{"formula": "isolated Ru adatom on Co(0001) with 25% Ag in the top layer", "xc": "transition-state theory on RPBE", "remark": "not checked against measurements; the added element's arrangement is assumed; the prefactor is assumed, and may be tenfold off", "k_ex per path, adatom ↔ surface atom (T = 25 °C) [s⁻¹]": 9.6e-09, "k_ex per path, adatom ↔ surface atom (T = 100 °C) [s⁻¹]": 0.00013, "k_ex per path, adatom ↔ surface atom (T = 250 °C) [s⁻¹]": 6.4, "k_ex per path, adatom ↔ surface atom (T = 400 °C) [s⁻¹]": 2600}
{"formula": "dissociation of adsorbed Mo(NH2)Br2 into adsorbed Mo(NH)Br2 and H on Mo/N-terminated β-Mo2N(001)", "xc": "rev-vdW-DF2", "remark": "this method puts whole depositions too far uphill", "ΔE_rxn (species adsorbed separately) [eV]": -0.04}
{"formula": "amorphous InGaO_x (In/Ga = 1/1)", "case": "O atom (neighbours Ga at 1.89 Å (which has 3 O), Ga at 1.93 Å (5 O), Ga at 1.94 Å (4 O); 3.05 Å from the defect) at an O vacancy (charge +1; the missing O was bonded to 3 Ga; nearest metals Ga at 1.8 Å, Ga at 2.5 Å, Ga at 2.7 Å, In at 3.0 Å and Ga at 3.3 Å)", "xc": "LAK on r²SCAN geometries", "remark": "a learned potential made the glass; it may ionize in a larger cell; this form is never the stable one in HSE06", "N_s↑ − N_s↓ in the atom's PAW sphere [electrons]": 0.008, "p-orbital spin population in the atom's PAW sphere [electrons]": 0.038}
{"formula": "wurtzite-phase Al0.67Sc0.33N(0001) layer between two aluminum (111) contacts held at the same potential", "case": "8 cation planes thick, ordered alloy with zigzag chains of the rarer cation, fcc Al strained to fit the film, abrupt single-domain model, with 1/3 N added for each outermost cation at its top interface, polarized away from the top interface", "xc": "PBEsol with a finer k-mesh on r²SCAN+rVV10 geometries", "remark": "not checked against measurements; an electrode reconstructed; an electrode reconstructed in the reference capacitor; includes any change in the interface's reconstruction", "uncorrected reaction energy for N uptake by the stoichiometric interface from N2 at 0 K [eV per N added]": -2.34}
{"formula": "β-trisilicon tetranitride", "case": "vacancy–C defect pair (V_N–C_N), in its lowest form at each charge", "xc": "HSE06", "remark": "not checked against measurements", "(0/2+) charge transition level above the VBM [eV]": 1.10, "pressure coefficient of the (+2/0) charge transition level with respect to the valence band edge [meV/GPa]": -26, "pressure coefficient of the (+2/0) transition level relative to the conduction band, as depth below the CBM [meV/GPa]": 40}
{"formula": "α-quartz germanium oxide", "case": "H–vacancy defect pair (H_i–V_Ge), in its lowest form at each charge", "xc": "HSE06", "remark": "not checked against measurements", "(1-/0) charge transition level above the VBM [eV]": 3.05, "pressure coefficient of the (0/-1) charge transition level with respect to the valence band edge [meV/GPa]": -10, "pressure coefficient of the (0/-1) transition level relative to the conduction band, as depth below the CBM [meV/GPa]": 66}
{"formula": "Ti adatom on free-standing monovacancy graphene (one C atom missing)", "case": "where it lands, in a periodic sheet of 71 atoms", "xc": "r²SCAN+rVV10", "work function on the side with the atom [eV]": 3.50}
{"formula": "gaseous Si(SiCl3)Cl2", "case": "name: dichloro(trichlorosilyl)silicon", "xc": "binary-encounter-Bethe (BEB) theory on Hartree-Fock orbitals with an ωB97M-V threshold", "remark": "not checked against measurements", "electron-impact TICS at 70 eV [Å²]": 19.9, "electron-impact TICS at 100 eV [Å²]": 19.1, "electron-impact TICS at 200 eV [Å²]": 14.7, "electron-impact TICS at 500 eV [Å²]": 8.39, "electron-impact TICS at 1000 eV [Å²]": 5.02}
{"formula": "nickel", "sg": "Fm-3m, cubic", "case": "in tension along [110], other stresses relaxed", "xc": "PBEsol", "true stress σ at a tensile strain of 1% [GPa]": 2.77, "true stress σ at a tensile strain of 2.5% [GPa]": 6.11, "true stress σ at a tensile strain of 5% [GPa]": 9.78, "true stress σ at a tensile strain of 6.2% [GPa]": 10.8, "true stress σ at a tensile strain of 7.5% [GPa]": 11.5, "true stress σ at a tensile strain of 8.5% [GPa]": 11.5}
{"formula": "isolated Ga⁰–Hg⁰ atom pair", "case": "lowest electronic state found, head-on collision, by centre-of-mass energy", "xc": "scalar-relativistic PBE0", "remark": "not checked against measurements", "minimum approach distance at an energy of 1 eV [angstrom]": 2.138, "minimum approach distance at an energy of 3 eV [angstrom]": 1.941, "minimum approach distance at an energy of 10 eV [angstrom]": 1.683, "minimum approach distance at an energy of 30 eV [angstrom]": 1.433, "minimum approach distance at an energy of 100 eV [angstrom]": 1.161, "minimum approach distance at an energy of 300 eV [angstrom]": 0.918}
{"formula": "pristine Mo(110)", "case": "C atom (bonded to H, N and C, and to 2 Mo of the surface) of intact adsorbed pyridine, coverage 0.89 per nm²", "xc": "PBEsol ΔSCF on r²SCAN+rVV10 geometries", "remark": "not checked against measurements", "core-level C 1s binding-energy shift (relative to C bonded to H, N and C in gaseous pyridine, after adding the adsorbate-free surface's work function) [eV]": -1.41}
{"formula": "Cl on O's site in amorphous InGaZnO4 (cooled at 270 K/ps)", "xc": "HSE06", "remark": "a learned potential made the glass; not checked against measurements; the sites that gave a value needn't be typical", "standard deviation across sites of the reaction energy ΔE for V_O (q = 0) + ½Cl2 → filled vacancy (q = +1) at E_F = E_CBM [eV]": 0.53, "standard deviation across sites of the reaction energy ΔE for V_O (q = +2) + ½Cl2 → filled vacancy (q = +1) at E_F = E_CBM [eV]": 1.00}
{"formula": "Ge–H oxidation in Ge(SiH3)(OH)2–H (SiGe model cluster) by HO2⁻(aq)", "case": "3 further explicit waters, etchant at 1 mol/L, an alternative to the lowest path found, multistep oxidation", "xc": "PBE0-D3(BJ)/SMD//B3LYP-D4", "remark": "this method missed its lab check; ωB97M-V's barriers for Ge and SiGe are far above those from measured etch rates", "Gibbs free energy of activation ΔG‡ at 25 °C for the greatest climb from the reactants or any previously reached minimum [kJ mol⁻¹]": 90.2}
{"formula": "polar orthorhombic (Pca21) HfO2", "case": "clamped to the polar phase's (001) plane at 0% biaxial strain, in its own lowest orientation", "xc": "RPA@r²SCAN on r²SCAN+rVV10 geometries", "remark": "not checked against measurements", "energy difference from the polar Pca2_1 film, E − E_film(Pca2_1) [meV per formula unit]": 0.0}
{"formula": "decomposition of adsorbed SiH4 to adsorbed SiH3 and adsorbed H on the silicon-terminated (10-11) face of hexagonal MoSi2", "xc": "RPBE//rev-vdW-DF2", "remark": "the saddle is mainly another motion than the bond's breaking", "saddle-point energy with respect to the gaseous reactant [eV]": 0.50}
{"formula": "amorphous In-Ga-Zn oxide (In:Ga:Zn = 4:1:1)", "case": "O atom (bonded to 4 In; 3.78 Å from the defect) at interstitial H (charge +1; as a hydroxyl; nearest metals In at 2.7 Å, In at 2.7 Å, In at 2.8 Å, In at 3.0 Å and In at 3.1 Å)", "xc": "r2SCAN", "remark": "such values missed their lab check; a learned potential made the glass; the structure isn't a minimum in HSE06; includes a lasting rearrangement of the glass", "¹⁷O quadrupolar coupling constant C_Q [MHz]": -1.24, "asymmetry parameter of the nuclear quadrupole interaction": 0.58}
{"formula": "pristine Ru(0001)", "case": "ordered monolayer of the alcohol C4H10O (R-OH → RO* + ½ H2, R = butyl), 3.97 molecules per nm², 1 per cell", "xc": "r²SCAN+rVV10 on rev-vdW-DF2 geometries", "remark": "not checked against measurements", "SAM formation energy per molecule vs the unfunctionalized surface and gas-phase precursor (negative if exothermic) [eV]": -1.13, "φ (uncoated substrate) [eV]": 5.17}
{"formula": "regular Si-N bond near the interface of nitrided SiO2 on Si(001)", "case": "1.5 Å into the amorphous SiO2 from interface 1, total charge 0, reaction: Si-N + H2 → Si-H + H-N", "xc": "r2SCAN", "remark": "one path at one site in one model; may include a change elsewhere in the stack; not checked against measurements", "reverse energy barrier [eV]": 1.79}
{"formula": "amorphous In-Ga-Zn oxide (In:Ga:Zn = 10:1:1)", "case": "In atom (bonded to 6 O; 3.39 Å from the defect) at an O vacancy holding one H (charge +1; as H on metal; the missing O was bonded to 2 In, 1 Ga and 1 Zn; nearest metals In at 2.1 Å, Zn at 2.2 Å, In at 2.2 Å, Ga at 2.4 Å and In at 3.6 Å)", "xc": "LAK on r²SCAN geometries", "remark": "such values missed their lab check, which had only other elements; a learned potential made the glass; the sign means little, as η is near 1", "QCC C_Q for In-115 [MHz]": -135}
{"formula": "Te diffusion along the Σ9 (221)[1-10] symmetric tilt grain boundary in fcc Ag", "xc": "RPBE", "remark": "the same calculation in r2SCAN missed its lab check; may depend on the cell's width", "activation energy in the easiest direction minus the bulk value [eV]": -0.51, "lowest grain-boundary diffusion activation energy relative to bulk, including the segregation energy [eV]": -0.78}
{"formula": "α-quartz SiO2", "sg": "P3221", "case": "N on O's site next to Sn on Si's site, charge -1, C1 symmetry", "xc": "PBEsol at r²SCAN's lattice", "d(N–Si) at the defect [angstrom]": 1.652}
{"formula": "In2O3 in the amorphous phase", "case": "O atom (bonded to 4 In; 3.63 Å from the defect) at interstitial H (charge +1; as a hydroxyl; nearest metals In at 2.7 Å, In at 2.7 Å, In at 2.8 Å, In at 3.1 Å and In at 3.3 Å)", "xc": "LAK on r²SCAN geometries", "remark": "such values missed their lab check; a learned potential made the glass; includes a lasting rearrangement of the glass", "¹⁷O quadrupolar coupling constant C_Q [MHz]": -2.33}
{"formula": "amorphous mixed oxide of indium, gallium and zinc in the atomic proportions 3:1:2", "case": "O atom (bonded to 2 In, 1 Ga and 1 Zn; to 1 In, 1 Ga and 1 Zn without the defect; 2.36 Å from the defect) at interstitial H (charge +1; as a hydroxyl; nearest metals Zn at 2.5 Å, Ga at 2.5 Å, In at 2.6 Å, In at 2.8 Å and In at 2.9 Å)", "xc": "r2SCAN", "remark": "not checked against measurements; a learned potential made the glass; without the cell's charged background, about 0.2 eV higher per unit of positive charge; with the core hole its sign may differ", "O 1s binding energy shift without final-state effects, relative to the O average in the defect-free film [eV]": 0.01, "defect-induced initial-state shift in the O 1s binding energy of the same atom [eV]": 0.17}
{"formula": "In2LiRh", "sg": "Fm-3m, cubic", "xc": "r2SCAN", "remark": "not checked against measurements", "EPC constant λ": 0.373, "λ_tr": 0.383, "ω_ln (log-averaged phonon frequency) [meV]": 11.5}